Within DFT (r2SCAN), TaTiRu<sub>3</sub>Co<sub>3</sub> in P4mm, No. 99 (-3% biaxial strain in (001), no Poisson relaxation) is found to have a nearest-neighbor distance averaged over all atoms of 2.518 Å, a minimum first-shell coordination distance d<sub>min</sub> of Co of 2.493 Å and a maximum first-shell Co–neighbour separation r<sub>max</sub> of 2.638 Å.

Within DFT (PBEsol), Pt<sub>3</sub>Cu<sub>2</sub>Hg<sub>3</sub> in P4mm, No. 99 (+1% biaxial strain in (001), no Poisson relaxation) is found to have a nearest-neighbor distance averaged over all atoms of 2.726 Å, a minimum first-shell coordination distance d<sub>min</sub> of Hg of 2.817 Å and a maximum first-shell Hg–neighbour separation r<sub>max</sub> of 3.178 Å.

YSc<sub>2</sub>InN<sub>4</sub> in I-4m2, No. 119 (+2% biaxial strain in (001), no Poisson relaxation) was studied in DFT (PBE), where its nearest-neighbor distance averaged over all atoms equals 2.277 Å, its minimum first-shell coordination distance d<sub>min</sub> of N equals 2.228 Å and its maximum first-shell N–neighbour separation r<sub>max</sub> equals 2.441 Å.

WMoO<sub>6</sub> in Pm, No. 6 (shear strain of +0.75% between the [100] and [010] directions) was studied in rev-vdW-DF2, where its nearest-neighbor distance averaged over all atoms equals 1.788 Å, its minimum first-shell coordination distance d<sub>min</sub> of W equals 1.713 Å and its maximum first-shell W–neighbour separation r<sub>max</sub> equals 2.037 Å.

Pt4GeSi3 in Pm (+2% uniaxial strain along [100], other dimensions held) was studied in DFT (PBEsol), where its nearest-neighbor distance averaged over all atoms equals 2.439 Å, its minimum first-shell coordination distance d<sub>min</sub> of Ge equals 2.517 Å and its maximum first-shell Ge–neighbour separation r<sub>max</sub> equals 2.948 Å.

BST50 (BaSrTi<sub>2</sub>O<sub>6</sub>) in Pmm2, No. 25 (+1% biaxial strain in (100), no Poisson relaxation) was studied in DFT (PBEsol), where its nearest-neighbor distance averaged over all atoms equals 2.077 Å, its minimum first-shell coordination distance d<sub>min</sub> of O equals 1.849 Å and its maximum first-shell O–neighbour separation r<sub>max</sub> equals 2.030 Å.

GeSiN<sub>2</sub>O in Cm, No. 8 (-2.25% biaxial strain in (001), no Poisson relaxation) was studied in DFT (PBE), where its nearest-neighbor distance averaged over all atoms equals 1.711 Å, its minimum first-shell coordination distance d<sub>min</sub> of O equals 1.633 Å and its maximum first-shell O–neighbour separation r<sub>max</sub> equals 1.769 Å.

SrMnPb2 in I4/mmm (on the lattice of SrMnSn2) was studied in DFT (PBE), where its nearest-neighbor distance averaged over all atoms equals 3.020 Å and its average nearest-neighbor distance at the 4-coordinate Pb site equals 2.959 Å.

Within DFT (r2SCAN), MgCdSn<sub>2</sub>O<sub>4</sub> in Pm, No. 6 (at the lattice parameters of MgCdZn<sub>2</sub>O<sub>4</sub>) is found to have a nearest-neighbor distance averaged over all atoms of 1.974 Å and an average nearest-neighbor distance at the 4-coordinate Sn site of 2.097 Å.

A nanosheet of Ta<sub>2</sub>Te<sub>3</sub>S was studied in DFT (PBEsol), where its nearest-neighbor distance averaged over all atoms equals 2.601 Å, its vertical height h between the lowest and highest atoms equals 3.818 Å, its cell parameter a equals 3.533 Å, its lattice parameter b equals 6.164 Å and its average nearest-neighbor distance at the 6-coordinate Ta site equals 2.706 Å.

Within rev-vdW-DF2, a sheet of GeSc2Se2Te2 (+1% biaxial strain in its plane) is found to have a nearest-neighbor distance averaged over all atoms of 2.766 Å, a vertical height h between the lowest and highest atoms of 10.49 Å, a minimum first-shell coordination distance d<sub>min</sub> of Sc of 2.805 Å and a maximum first-shell Sc–neighbour separation r<sub>max</sub> of 2.852 Å.

Within DFT (PBEsol), T-La2CuO4 in I4/mmm (+3.6% biaxial strain in the (110) plane, other dimensions held) is found to have a nearest-neighbor distance averaged over all atoms of 2.163 Å, a minimum first-shell coordination distance d<sub>min</sub> of Cu of 1.913 Å and a maximum first-shell Cu–neighbour separation r<sub>max</sub> of 1.913 Å.

Within DFT (r2SCAN), VNb<sub>2</sub>TaO<sub>8</sub> in Cmm2, No. 35 (-1.5% biaxial strain in (001), no Poisson relaxation) is found to have a nearest-neighbor distance averaged over all atoms of 1.978 Å, a minimum first-shell coordination distance d<sub>min</sub> of V of 1.980 Å and a maximum first-shell V–neighbour separation r<sub>max</sub> of 2.067 Å.

Within DFT (PBE), B2 iron monoaluminide (+1.6% biaxial strain in (001), no Poisson relaxation) is found to have a nearest-neighbor distance averaged over all atoms of 2.515 Å, a minimum first-shell coordination distance d<sub>min</sub> of Al of 2.515 Å and a maximum first-shell Al–neighbour separation r<sub>max</sub> of 2.515 Å.

Within DFT (r2SCAN), Hf<sub>2</sub>P in P-62m, No. 189 (+3% biaxial strain in (0001), no Poisson relaxation) is found to have a nearest-neighbor distance averaged over all atoms of 2.731 Å, a minimum first-shell coordination distance d<sub>min</sub> of P of 2.612 Å and a maximum first-shell P–neighbour separation r<sub>max</sub> of 2.976 Å.

TiNb2N3 in P4/mmm (on the lattice of HfNb2N3) was studied in DFT (r2SCAN), where its nearest-neighbor distance averaged over all atoms equals 2.207 Å and its average nearest-neighbor distance at the 6-coordinate Ti site equals 2.214 Å.

PtFe in Pm-3m, No. 221 (at the lattice parameters of CoFe) was studied in DFT (PBE), where its nearest-neighbor distance averaged over all atoms equals 2.462 Å and its average nearest-neighbor distance at the 8-coordinate Pt site equals 2.462 Å.

Within DFT (PBEsol), MgCd<sub>3</sub>Te<sub>4</sub> in Cm, No. 8 (+2.4% biaxial strain in (010), no Poisson relaxation) is found to have a nearest-neighbor distance averaged over all atoms of 2.836 Å, a minimum first-shell coordination distance d<sub>min</sub> of Cd of 2.839 Å and a maximum first-shell Cd–neighbour separation r<sub>max</sub> of 2.859 Å.

α-titanium was studied in DFT (PBEsol) (remark: doubtful), where its nearest-neighbor distance averaged over all atoms equals 2.838 Å and its cell parameter a equals 2.899 Å. Experiment gives Ti (P63/mmc) a = 2.95, c = 4.684 Å (α, hP2, 298 K).

Within DFT (PBE), CuInPI in I2<sub>1</sub>2<sub>1</sub>2<sub>1</sub>, No. 24 (shear strain of +1.5% between the [010] and [001] directions) is found to have a nearest-neighbor distance averaged over all atoms of 2.463 Å, a minimum first-shell coordination distance d<sub>min</sub> of I of 2.828 Å and a maximum first-shell I–neighbour separation r<sub>max</sub> of 3.060 Å.

Ga<sub>6</sub>P<sub>2</sub>AsSb<sub>3</sub> in Pmm2, No. 25 (at the lattice parameters of In<sub>6</sub>P<sub>2</sub>AsSb<sub>3</sub>) was studied in DFT (PBEsol), where its nearest-neighbor distance averaged over all atoms equals 2.676 Å and its average nearest-neighbor distance at the 4-coordinate Ga site equals 2.701 Å.

Ga<sub>4</sub>InN<sub>5</sub> in R-3m, No. 166 (+1% biaxial strain in (0001), no Poisson relaxation) was studied in DFT (PBEsol), where its nearest-neighbor distance averaged over all atoms equals 2.154 Å, its minimum first-shell coordination distance d<sub>min</sub> of N equals 2.128 Å and its maximum first-shell N–neighbour separation r<sub>max</sub> equals 2.281 Å.

Within DFT (PBEsol), AgGaSn in I4mm, No. 107 (at the lattice parameters of CuGaSn) is found to have a nearest-neighbor distance averaged over all atoms of 2.792 Å and an average nearest-neighbor distance at the 12-coordinate Ag site of 2.905 Å.

Within rev-vdW-DF2, WMo<sub>3</sub>Te<sub>8</sub> in Pmm2, No. 25 (shear strain of +4.5% between the [010] and [001] directions) is found to have a nearest-neighbor distance averaged over all atoms of 2.728 Å, a minimum first-shell coordination distance d<sub>min</sub> of Te of 2.726 Å and a maximum first-shell Te–neighbour separation r<sub>max</sub> of 2.738 Å.

Within DFT (PBEsol), MnO in R-3m (+2% uniaxial strain along [11-20], other dimensions held) is found to have a nearest-neighbor distance averaged over all atoms of 2.184 Å, a minimum first-shell coordination distance d<sub>min</sub> of Mn of 2.184 Å and a maximum first-shell Mn–neighbour separation r<sub>max</sub> of 2.207 Å.

ScZnInO4 in R3m (-2.4% uniaxial strain along [11-20], other dimensions held) was studied in DFT (PBEsol), where its nearest-neighbor distance averaged over all atoms equals 2.008 Å, its minimum first-shell coordination distance d<sub>min</sub> of In equals 2.181 Å and its maximum first-shell In–neighbour separation r<sub>max</sub> equals 2.231 Å.

Pb3ZrHfSnO9 in Pm (+1% uniaxial strain along [100], other dimensions held) was studied in DFT (PBEsol), where its nearest-neighbor distance averaged over all atoms equals 2.102 Å, its minimum first-shell coordination distance d<sub>min</sub> of Hf equals 1.990 Å and its maximum first-shell Hf–neighbour separation r<sub>max</sub> equals 2.205 Å.

Within DFT (PBE), B20 manganese monosilicide in P2<sub>1</sub>3, No. 198 (-1.5% biaxial strain in (001), no Poisson relaxation) is found to have a nearest-neighbor distance averaged over all atoms of 2.268 Å, a minimum first-shell coordination distance d<sub>min</sub> of Si of 2.268 Å and a maximum first-shell Si–neighbour separation r<sub>max</sub> of 2.790 Å.

PbSnSSe in Pmm2, No. 25 (shear strain of +3% between the [010] and [100] directions) was studied in DFT (PBEsol), where its nearest-neighbor distance averaged over all atoms equals 2.860 Å, its minimum first-shell coordination distance d<sub>min</sub> of S equals 2.754 Å and its maximum first-shell S–neighbour separation r<sub>max</sub> equals 3.253 Å.

L12 MgAg<sub>3</sub> (+1.5% biaxial strain in (001), no Poisson relaxation) was studied in DFT (PBEsol), where its nearest-neighbor distance averaged over all atoms equals 2.906 Å, its minimum first-shell coordination distance d<sub>min</sub> of Mg equals 2.906 Å and its maximum first-shell Mg–neighbour separation r<sub>max</sub> equals 2.928 Å.

SbFeSe<sub>3</sub> in R3, No. 146 (+1.6% uniaxial deformation along [11-20], cell otherwise fixed) was studied in DFT (PBEsol), where its nearest-neighbor distance averaged over all atoms equals 2.490 Å, its minimum first-shell coordination distance d<sub>min</sub> of Se equals 2.421 Å and its maximum first-shell Se–neighbour separation r<sub>max</sub> equals 2.888 Å.

Zr<sub>4</sub>MoN<sub>5</sub> in R-3m, No. 166 (at the lattice parameters of Ti<sub>4</sub>MoN<sub>5</sub>) was studied in DFT (PBE), where its nearest-neighbor distance averaged over all atoms equals 2.123 Å and its average nearest-neighbor distance at the 6-coordinate Zr site equals 2.146 Å.